At the r2SCAN level, PrHo3S6 [P21/m] (at 300 K) shows a wavenumber below which modes carry 50% of the heat in a polycrystal with 100 nm grains of 58 cm^-1 and a wavenumber below which modes carry 90% of the heat in a polycrystal with 100 nm grains of 114 cm^-1.

According to r2SCAN+U, InMoO4 [P21/c] (at a temperature of 300 K) has a wavenumber below which modes carry 50% of the heat in a polycrystal with 100 nm grains of 78 cm^-1 and a wavenumber below which modes carry 90% of the heat in a polycrystal with 100 nm grains of 250 cm^-1.

At the r2SCAN+U level, FeMgO7P2 [P-1] (at a temperature of 600 K) shows a wavenumber below which modes carry 50% of the heat in a polycrystal with 100 nm grains of 78 cm^-1 and a wavenumber below which modes carry 90% of the heat in a polycrystal with 100 nm grains of 340 cm^-1.

According to r2SCAN+rVV10, CuInSe4Si [I-4] (at a temperature of 600 K) has a wavenumber below which modes carry 50% of the heat in a polycrystal with 100 nm grains of 38 cm^-1 and a wavenumber below which modes carry 90% of the heat in a polycrystal with 100 nm grains of 64 cm^-1.

According to r2SCAN, ilmenite CdSnO3 [R-3] (at 600 K) has a wavenumber below which modes carry 50% of the heat in a polycrystal with 100 nm grains of 67 cm^-1 and a wavenumber below which modes carry 90% of the heat in a polycrystal with 100 nm grains of 189 cm^-1.

According to r2SCAN+rVV10, At2Sn2Te [R-3m] (at a temperature of 300 K) has a wavenumber below which modes carry 50% of the heat in a polycrystal with 100 nm grains of 28 cm^-1 and a wavenumber below which modes carry 90% of the heat in a polycrystal with 100 nm grains of 80 cm^-1.

According to r2SCAN, Ca2F2S [P-3m1] (at a temperature of 300 K) has a wavenumber below which modes carry 50% of the heat in a polycrystal with 100 nm grains of 124 cm^-1 and a wavenumber below which modes carry 90% of the heat in a polycrystal with 100 nm grains of 239 cm^-1.

According to r2SCAN, F6O4SrZr3 [Fm-3m] (at a temperature of 300 K) has a wavenumber below which modes carry 50% of the heat in a polycrystal with 100 nm grains of 76 cm^-1 and a wavenumber below which modes carry 90% of the heat in a polycrystal with 100 nm grains of 272 cm^-1.